Computed values

Q: What does PBEsol on HSE06 geometries give for Co on Sn's site in rutile SnO2 in P42/mnm (charge +1, spin 1, about C2v symmetry, nucleus: Sn with 6 O at 2.04 to 2.13 Å, 3.58 Å from the atom with the most spin, mean of 2 alike) (remark: the ground state is unsure; another electronic state than HSE06's; not a gapped ground state in this method; the isotropic part lacks core polarization)?
A: The isotropic component of the tin-119 hyperfine tensor is 24.0 MHz and the anisotropic part (A∥ − a)/2 of the ¹¹⁹Sn hyperfine interaction is -0.36 MHz.